Computed values

r²SCAN gives RuAl (CsCl structure) Σ3 (111)[1-10] STGB containing Ni substituted for Ru (1.62 at/nm² of solute) (remark: the solute's site lies off the boundary plane) a shortest nickel-ruthenium distance of 2.36 Å, a shortest nickel-aluminum distance of 2.48 Å, a net Bader charge of the Ni solute atom of -1.30 e and a dilation normal to the GB plane relative to the clean GB of -0.04 Å.